TASK on r2SCAN+rVV10 geometries run on short-circuited SrRuO3(001)/wurtzite AlN(0001)/SrRuO3(001) capacitor with SrO-terminated electrodes, monodomain film of 8 cation layers, SrRuO3 in the cubic perovskite structure strained to match it, abrupt interfaces (remark: the same calculation in HSE06 missed its lab check; an electrode reconstructed; carriers spilled into the film in r2SCAN+rVV10, so barriers and fields reflect a pinned band edge, not the interface) finished: conduction-band offset from the electrode Fermi level (P away from the interface) = 6.20 eV, Schottky barrier for electrons Φ_Bn (P toward the contact) = 0.73 eV, p-type Schottky barrier with polarisation pointing away from the interface = -0.39 eV, hole Schottky barrier height with polarization pointing toward the interface = 5.08 eV
PBEsol on r2SCAN+rVV10 geometries run on wurtzite AlN(0001) thin-film capacitor with its top and bottom Au(111) electrodes shorted together, t_FE = 8 cation layers, Au (FCC) strained to match the FE, single domain, abrupt metal/FE interfaces (remark: the same calculation in HSE06 missed its lab check; the electrode is strained by up to 6.6%) finished: conduction-band offset from the electrode Fermi level (P away from the interface) = 3.54 eV, Schottky barrier for electrons Φ_Bn (P toward the contact) = 2.49 eV, p-type Schottky barrier with polarisation pointing away from the interface = 0.66 eV, hole Schottky barrier height with polarization pointing toward the interface = 1.70 eV
LDA on r2SCAN+rVV10 geometries run on short-circuited Mo(110)/Hf0.5Zr0.5O2(001)/Mo(110) capacitor with a polar Pca2_1 film, 8 cation planes thick, ordered alloy, bcc Mo strained to fit the film, abrupt single-domain model, polarization counted from cubic fluorite, with 1/6 O removed for each outermost cation at its top interface, polarized away from the top interface (remark: the same calculation in HSE06 missed its lab check) finished: conduction-band offset from the electrode Fermi level (P away from the interface) = 1.38 eV, Schottky barrier for electrons Φ_Bn (P toward the contact) = 1.14 eV, p-type Schottky barrier with polarisation pointing away from the interface = 2.61 eV, hole Schottky barrier height with polarization pointing toward the interface = 2.85 eV
HSE06 band edges on the r2SCAN+rVV10 line-up run on wurtzite AlN(0001) thin-film capacitor with its top and bottom Pt(001) electrodes shorted together, t_FE = 8 cation layers, Pt (FCC) strained to match the FE, single domain, abrupt metal/FE interfaces (remark: this method missed its lab check) finished: conduction-band offset from the electrode Fermi level (P away from the interface) = 3.54 eV, Schottky barrier for electrons Φ_Bn (P toward the contact) = 3.71 eV, p-type Schottky barrier with polarisation pointing away from the interface = 2.14 eV, hole Schottky barrier height with polarization pointing toward the interface = 1.96 eV
LDA on r2SCAN+rVV10 geometries run on a shorted capacitor of tetragonal (P4mm) KNbO3 (001) between MoO2-ended SrMoO3(001) electrodes, 17 cation planes thick, ending in KO, cubic perovskite SrMoO3 strained to fit the film, abrupt single-domain model (remark: the same calculation in HSE06 missed its lab check; sensitive to the k-mesh; carriers spilled into the film in r2SCAN+rVV10, so barriers and fields reflect a pinned band edge, not the interface) finished: conduction-band offset from the electrode Fermi level (P away from the interface) = -0.04 eV, Schottky barrier for electrons Φ_Bn (P toward the contact) = -0.44 eV, p-type Schottky barrier with polarisation pointing away from the interface = 1.56 eV, hole Schottky barrier height with polarization pointing toward the interface = 1.96 eV
RPBE on r2SCAN+rVV10 geometries run on wurtzite Al0.67Sc0.33N(0001) thin-film capacitor with its top and bottom Al(111) electrodes shorted together, 8 cation planes thick, ordered alloy with zigzag chains of the rarer cation, fcc Al strained to fit the film, abrupt single-domain model, with 1 N removed and 1 O added for each outermost cation at its top interface, polarized toward the top interface (remark: the same calculation in HSE06 missed its lab check; an electrode reconstructed; carriers spilled into the film in r2SCAN+rVV10, so barriers and fields reflect a pinned band edge, not the interface) finished: conduction-band offset from the electrode Fermi level (P away from the interface) = 0.60 eV, Schottky barrier for electrons Φ_Bn (P toward the contact) = -0.45 eV, p-type Schottky barrier with polarisation pointing away from the interface = 2.06 eV, hole Schottky barrier height with polarization pointing toward the interface = 3.11 eV
LDA on r2SCAN+rVV10 geometries run on metal-ferroelectric-metal stack of (111)-oriented Pca2_1 ZrO2 and W(111) electrodes at zero bias, film thickness 6 cation planes, BCC W electrodes strained to the film, sharp interfaces, single domain, cubic fluorite reference for P (remark: the same calculation in HSE06 missed its lab check; the electrode is strained by up to 7.2%) finished: conduction-band offset from the electrode Fermi level (P away from the interface) = 0.65 eV, Schottky barrier for electrons Φ_Bn (P toward the contact) = 0.80 eV, p-type Schottky barrier with polarisation pointing away from the interface = 3.18 eV, hole Schottky barrier height with polarization pointing toward the interface = 3.02 eV
TASK on r2SCAN+rVV10 geometries run on slab of Pca2_1 Hf0.5Zr0.5O2(001) in contact on both sides with the Si face of short-circuited CoSi2(001) electrodes, 10 cation layers thick, ordered alloy, fluorite-type CoSi2 strained to match the film, abrupt interfaces, single domain, polarization referenced to cubic fluorite (remark: the same calculation in HSE06 missed its lab check; the electrode is strained by up to 5.1%) finished: conduction-band offset from the electrode Fermi level (P away from the interface) = 1.89 eV, Schottky barrier for electrons Φ_Bn (P toward the contact) = 1.88 eV, p-type Schottky barrier with polarisation pointing away from the interface = 3.42 eV, hole Schottky barrier height with polarization pointing toward the interface = 3.43 eV
PBEsol with a finer k-mesh on r2SCAN+rVV10 geometries run on short-circuited Ru/wz-ZnO/Ru heterostructure with all layers (0001)-oriented, 8 cation planes thick, hcp Ru strained to fit the film, abrupt single-domain model (remark: the same calculation in HSE06 missed its lab check; carriers spilled into the film in r2SCAN+rVV10, so barriers and fields reflect a pinned band edge, not the interface) finished: conduction-band offset from the electrode Fermi level (P away from the interface) = -0.79 eV, Schottky barrier for electrons Φ_Bn (P toward the contact) = 0.04 eV, p-type Schottky barrier with polarisation pointing away from the interface = 1.49 eV, hole Schottky barrier height with polarization pointing toward the interface = 0.67 eV
spin-polarized r2SCAN+rVV10 on geometries relaxed without spin run on a shorted capacitor of wurtzite Al0.75Sc0.25N (0001) between Hf(0001) electrodes, 8 cation planes thick, ordered alloy with zigzag chains of the rarer cation, hcp Hf strained to fit the film, single domain (remark: the same calculation in HSE06 missed its lab check; an interface reacted) finished: conduction-band offset from the electrode Fermi level (P away from the interface) = 1.03 eV, Schottky barrier for electrons Φ_Bn (P toward the contact) = 1.83 eV, p-type Schottky barrier with polarisation pointing away from the interface = 3.14 eV, hole Schottky barrier height with polarization pointing toward the interface = 2.33 eV
PBEsol on r2SCAN+rVV10 geometries run on a shorted capacitor of polar (Pca21) HfO2 (001) between Ta-ended TaC(111) electrodes, 8 cation planes thick, rock-salt TaC strained to fit the film, abrupt single-domain model, polarization counted from cubic fluorite (remark: the same calculation in HSE06 missed its lab check) finished: conduction-band offset from the electrode Fermi level (P away from the interface) = 1.17 eV, Schottky barrier for electrons Φ_Bn (P toward the contact) = 1.74 eV, p-type Schottky barrier with polarisation pointing away from the interface = 3.25 eV, hole Schottky barrier height with polarization pointing toward the interface = 2.69 eV
RPBE on r2SCAN+rVV10 geometries run on wurtzite-type AlN(0001) capacitor with O-terminated RuO2(101) electrodes at zero bias, 8 cation monolayers, rutile-phase RuO2 epitaxially strained to the film, monodomain (remark: the same calculation in HSE06 missed its lab check; an electrode reconstructed; an interface reacted) finished: conduction-band offset from the electrode Fermi level (P away from the interface) = 3.60 eV, Schottky barrier for electrons Φ_Bn (P toward the contact) = 2.35 eV, p-type Schottky barrier with polarisation pointing away from the interface = 0.70 eV, hole Schottky barrier height with polarization pointing toward the interface = 1.95 eV
TASK on r2SCAN+rVV10 geometries run on short-circuited metal-ferroelectric-metal capacitor of P4mm BaTiO3(001) with RuO2-terminated SrRuO3(001) as the metal, 17 cation planes thick, ending in BaO, cubic perovskite SrRuO3 strained to fit the film, abrupt single-domain model, with Pb in place of all the outermost cations at its top interface, polarized toward the top interface (remark: the same calculation in HSE06 missed its lab check; sensitive to spin) finished: conduction-band offset from the electrode Fermi level (P away from the interface) = 1.30 eV, Schottky barrier for electrons Φ_Bn (P toward the contact) = 0.50 eV, p-type Schottky barrier with polarisation pointing away from the interface = 1.30 eV, hole Schottky barrier height with polarization pointing toward the interface = 2.10 eV
r2SCAN+rVV10 run on short-circuited Ru/wz-AlN/Ru heterostructure with all layers (0001)-oriented, 12 cation planes thick, hcp Ru strained to fit the film, abrupt single-domain model (remark: the same calculation in HSE06 missed its lab check; sensitive to the k-mesh) finished: conduction-band offset from the electrode Fermi level (P away from the interface) = 3.04 eV, Schottky barrier for electrons Φ_Bn (P toward the contact) = 3.20 eV, p-type Schottky barrier with polarisation pointing away from the interface = 1.90 eV, hole Schottky barrier height with polarization pointing toward the interface = 1.73 eV
HSE06 band edges on the r2SCAN+rVV10 line-up run on a shorted capacitor of polar (Pca21) Hf0.5Zr0.5O2 (001) between Ti-ended TiN(111) electrodes, 8 cation planes thick, ordered alloy, rock-salt TiN strained to fit the film, abrupt single-domain model, polarization counted from cubic fluorite, with 1/2 N added for each outermost cation at its top interface, polarized toward the top interface (remark: this method missed its lab check; a band edge is near the Fermi level in r2SCAN+rVV10, so carriers may spill into the film) finished: conduction-band offset from the electrode Fermi level (P away from the interface) = 1.25 eV, Schottky barrier for electrons Φ_Bn (P toward the contact) = 0.72 eV, p-type Schottky barrier with polarisation pointing away from the interface = 4.49 eV, hole Schottky barrier height with polarization pointing toward the interface = 5.02 eV
HSE06 band edges on the r2SCAN+rVV10 line-up run on tetragonal KNbO3(001) thin film (space group P4mm) with silver (001) top and bottom electrodes shorted together, thickness 16 cation planes, terminated by NbO2 at the lower and KO at the upper interface, face-centered cubic silver strained to match the film, abrupt junctions, single domain, P spontaneously reversed to point to the top electrode (remark: this method missed its lab check; sensitive to the k-mesh; carriers spilled into the film in r2SCAN+rVV10, so barriers and fields reflect a pinned band edge, not the interface) finished: conduction-band offset from the electrode Fermi level (P away from the interface) = -0.38 eV, Schottky barrier for electrons Φ_Bn (P toward the contact) = 0.84 eV, p-type Schottky barrier with polarisation pointing away from the interface = 3.29 eV, hole Schottky barrier height with polarization pointing toward the interface = 2.08 eV
spin-polarized r2SCAN+rVV10 on geometries relaxed without spin run on short-circuited W(110)/Hf0.5Zr0.5O2(001)/W(110) capacitor with a polar Pca2_1 film, 8 cation planes thick, ordered alloy, bcc W strained to fit the film, abrupt single-domain model, polarization counted from cubic fluorite, with W in place of all the outermost cations and 1 O added for each outermost cation at its top interface, polarized toward the top interface (remark: the same calculation in HSE06 missed its lab check) finished: conduction-band offset from the electrode Fermi level (P away from the interface) = 1.59 eV, Schottky barrier for electrons Φ_Bn (P toward the contact) = 1.38 eV, p-type Schottky barrier with polarisation pointing away from the interface = 3.03 eV, hole Schottky barrier height with polarization pointing toward the interface = 3.24 eV
r2SCAN+rVV10 run on a shorted capacitor of wurtzite Al0.67Sc0.33N (0001) between Ti-ended TiN(111) electrodes, 8 cation planes thick, ordered alloy with zigzag chains of the rarer cation, rock-salt TiN strained to fit the film, abrupt single-domain model, with 2/3 N added for each outermost cation at its top interface, polarized away from the top interface (remark: the same calculation in HSE06 missed its lab check; the electrode is strained by up to 5.6%; an electrode reconstructed) finished: conduction-band offset from the electrode Fermi level (P away from the interface) = 1.86 eV, Schottky barrier for electrons Φ_Bn (P toward the contact) = 1.71 eV, p-type Schottky barrier with polarisation pointing away from the interface = 1.49 eV, hole Schottky barrier height with polarization pointing toward the interface = 1.64 eV
RPBE on r2SCAN+rVV10 geometries run on TaC/o-Hf0.5Zr0.5O2/TaC stack in short circuit ((001)-oriented Pca2_1 film, Ta-terminated (111) electrodes), film thickness 8 cation planes, ordered cation arrangement, misfit strain taken up by rock-salt TaC, sharp interfaces, no domain walls, P measured from cubic fluorite (remark: the same calculation in HSE06 missed its lab check) finished: conduction-band offset from the electrode Fermi level (P away from the interface) = 0.94 eV, Schottky barrier for electrons Φ_Bn (P toward the contact) = 1.50 eV, p-type Schottky barrier with polarisation pointing away from the interface = 3.24 eV, hole Schottky barrier height with polarization pointing toward the interface = 2.68 eV
r2SCAN+rVV10 run on tetragonal BaTiO3(001) thin film (space group P4mm) with palladium (001) top and bottom electrodes shorted together, 17 cation planes thick, ending in TiO2, fcc Pd strained to fit the film, abrupt single-domain model (remark: the same calculation in HSE06 missed its lab check; carriers spilled into the film in r2SCAN+rVV10, so barriers and fields reflect a pinned band edge, not the interface) finished: conduction-band offset from the electrode Fermi level (P away from the interface) = 0.40 eV, Schottky barrier for electrons Φ_Bn (P toward the contact) = -0.25 eV, p-type Schottky barrier with polarisation pointing away from the interface = 1.81 eV, hole Schottky barrier height with polarization pointing toward the interface = 2.46 eV
LDA on r2SCAN+rVV10 geometries run on short-circuited capacitor of orthorhombic Pca2_1 Hf0.5Zr0.5O2(001) with TaN(001) electrodes, film thickness 8 cation planes, ordered cation arrangement, misfit strain taken up by rock-salt TaN, sharp interfaces, no domain walls, P measured from cubic fluorite (remark: the same calculation in HSE06 missed its lab check; the electrode is strained by up to 6.9%) finished: conduction-band offset from the electrode Fermi level (P away from the interface) = 1.18 eV, Schottky barrier for electrons Φ_Bn (P toward the contact) = 0.90 eV, p-type Schottky barrier with polarisation pointing away from the interface = 2.81 eV, hole Schottky barrier height with polarization pointing toward the interface = 3.08 eV
PBEsol on r2SCAN+rVV10 geometries run on MoN/o-Hf0.5Zr0.5O2/MoN stack in short circuit ((001)-oriented Pca2_1 film, N-terminated (0001) electrodes), thickness = 8 cation planes, ordered alloy configuration, misfit strain applied to the NiAs-type MoN electrodes, abrupt interfaces and a single domain assumed, polarization w.r.t. nonpolar cubic fluorite (remark: the same calculation in HSE06 missed its lab check; the electrode is strained by up to 8.1%; an electrode reconstructed) finished: conduction-band offset from the electrode Fermi level (P away from the interface) = 2.27 eV, Schottky barrier for electrons Φ_Bn (P toward the contact) = 2.61 eV, p-type Schottky barrier with polarisation pointing away from the interface = 1.80 eV, hole Schottky barrier height with polarization pointing toward the interface = 1.45 eV
PBEsol on r2SCAN+rVV10 geometries run on short-circuited Cu(111)/Hf0.5Zr0.5O2(001)/Cu(111) capacitor with a polar Pca2_1 film, thickness = 8 cation planes, ordered alloy configuration, misfit strain applied to the fcc Cu electrodes, abrupt interfaces and a single domain assumed, polarization w.r.t. nonpolar cubic fluorite (remark: the same calculation in HSE06 missed its lab check) finished: conduction-band offset from the electrode Fermi level (P away from the interface) = 1.75 eV, Schottky barrier for electrons Φ_Bn (P toward the contact) = 2.17 eV, p-type Schottky barrier with polarisation pointing away from the interface = 2.30 eV, hole Schottky barrier height with polarization pointing toward the interface = 1.88 eV
TASK on r2SCAN+rVV10 geometries run on wurtzite Al0.67Sc0.33N(0001) thin-film capacitor with its top and bottom Pt(111) electrodes shorted together, 8 cation planes thick, ordered alloy with zigzag chains of the rarer cation, fcc Pt strained to fit the film, abrupt single-domain model, with 1/3 N added for each outermost cation at its top interface, polarized away from the top interface (remark: the same calculation in HSE06 missed its lab check) finished: conduction-band offset from the electrode Fermi level (P away from the interface) = 2.79 eV, Schottky barrier for electrons Φ_Bn (P toward the contact) = 2.64 eV, p-type Schottky barrier with polarisation pointing away from the interface = 1.14 eV, hole Schottky barrier height with polarization pointing toward the interface = 1.29 eV
r2SCAN+rVV10 run on tetragonal BaTiO3(001) thin film (space group P4mm) with platinum (001) top and bottom electrodes shorted together, 13 cation planes thick, ending in TiO2, fcc Pt strained to fit the film, abrupt single-domain model (remark: the same calculation in HSE06 missed its lab check; carriers spilled into the film in r2SCAN+rVV10, so barriers and fields reflect a pinned band edge, not the interface) finished: conduction-band offset from the electrode Fermi level (P away from the interface) = 0.24 eV, Schottky barrier for electrons Φ_Bn (P toward the contact) = -0.29 eV, p-type Schottky barrier with polarisation pointing away from the interface = 1.96 eV, hole Schottky barrier height with polarization pointing toward the interface = 2.50 eV
PBEsol on r2SCAN+rVV10 geometries run on shorted capacitor of wurtzite Al0.67Sc0.33N (0001) on Pt(111) and under Al(111), 8 cation planes thick, ordered alloy with zigzag chains of the rarer cation, fcc Pt and fcc Al strained to fit the film, abrupt single-domain model, polarized toward the top interface (remark: the same calculation in HSE06 missed its lab check) finished: conduction-band offset from the electrode Fermi level (P away from the interface) = 1.43 eV, Schottky barrier for electrons Φ_Bn (P toward the contact) = 0.74 eV, p-type Schottky barrier with polarisation pointing away from the interface = 1.19 eV, hole Schottky barrier height with polarization pointing toward the interface = 1.88 eV
r2SCAN+rVV10 run on short-circuited Pd(111)/Hf0.5Zr0.5O2(001)/Pd(111) capacitor with a polar Pca2_1 film, thickness = 8 cation planes, ordered alloy configuration, misfit strain applied to the fcc Pd electrodes, abrupt interfaces and a single domain assumed, polarization w.r.t. nonpolar cubic fluorite (remark: the same calculation in HSE06 missed its lab check; the electrode is strained by up to 5.4%) finished: conduction-band offset from the electrode Fermi level (P away from the interface) = 2.47 eV, Schottky barrier for electrons Φ_Bn (P toward the contact) = 2.80 eV, p-type Schottky barrier with polarisation pointing away from the interface = 2.14 eV, hole Schottky barrier height with polarization pointing toward the interface = 1.81 eV
HSE06 band edges on the r2SCAN+rVV10 line-up run on a shorted capacitor of tetragonal (P4mm) BaTiO3 (001) between Ag(001) electrodes, 16 cation planes thick, ending in TiO2 below and BaO above, fcc Ag strained to fit the film, abrupt single-domain model, polarized toward the top interface (remark: this method missed its lab check; carriers spilled into the film in r2SCAN+rVV10, so barriers and fields reflect a pinned band edge, not the interface) finished: conduction-band offset from the electrode Fermi level (P away from the interface) = 0.30 eV, Schottky barrier for electrons Φ_Bn (P toward the contact) = 0.30 eV, p-type Schottky barrier with polarisation pointing away from the interface = 3.03 eV, hole Schottky barrier height with polarization pointing toward the interface = 3.03 eV
HSE06 band edges on the r2SCAN+rVV10 line-up run on tetragonal PbTiO3(001) thin film (space group P4mm) with platinum (001) top and bottom electrodes shorted together, 13 cation planes thick, ending in PbO, fcc Pt strained to fit the film, abrupt single-domain model (remark: this method missed its lab check) finished: conduction-band offset from the electrode Fermi level (P away from the interface) = 1.73 eV, Schottky barrier for electrons Φ_Bn (P toward the contact) = 1.39 eV, p-type Schottky barrier with polarisation pointing away from the interface = 1.20 eV, hole Schottky barrier height with polarization pointing toward the interface = 1.55 eV
RPBE on r2SCAN+rVV10 geometries run on a shorted capacitor of tetragonal (P4mm) PbZr0.5Ti0.5O3 (001) between MoO2-ended SrMoO3(001) electrodes, 17 cation planes thick, ending in PbO, ordered alloy, cubic perovskite SrMoO3 strained to fit the film, abrupt single-domain model (remark: the same calculation in HSE06 missed its lab check; sensitive to spin; carriers spilled into the film in r2SCAN+rVV10, so barriers and fields reflect a pinned band edge, not the interface) finished: conduction-band offset from the electrode Fermi level (P away from the interface) = 0.70 eV, Schottky barrier for electrons Φ_Bn (P toward the contact) = -0.40 eV, p-type Schottky barrier with polarisation pointing away from the interface = 1.81 eV, hole Schottky barrier height with polarization pointing toward the interface = 2.90 eV
RPBE on r2SCAN+rVV10 geometries run on wurtzite Ga0.67Sc0.33N(0001) thin-film capacitor with its top and bottom Pt(111) electrodes shorted together, single-domain film of 8 cation layers, minority cations ordered in zigzag chains, sharp interfaces, fcc Pt electrodes strained to the film lattice (remark: the same calculation in HSE06 missed its lab check) finished: conduction-band offset from the electrode Fermi level (P away from the interface) = 1.92 eV, Schottky barrier for electrons Φ_Bn (P toward the contact) = 2.18 eV, p-type Schottky barrier with polarisation pointing away from the interface = 1.27 eV, hole Schottky barrier height with polarization pointing toward the interface = 1.01 eV
LDA on r2SCAN+rVV10 geometries run on short-circuited MIM structure (insulator: wurtzite AlN(0001), electrodes: NiAl(110)), thickness = 8 cation planes, misfit strain applied to the CsCl-type NiAl electrodes, abrupt interfaces and a single domain assumed (remark: the same calculation in HSE06 missed its lab check; the electrode is strained by up to 6.0%) finished: conduction-band offset from the electrode Fermi level (P away from the interface) = 1.98 eV, Schottky barrier for electrons Φ_Bn (P toward the contact) = 2.37 eV, p-type Schottky barrier with polarisation pointing away from the interface = 2.35 eV, hole Schottky barrier height with polarization pointing toward the interface = 1.96 eV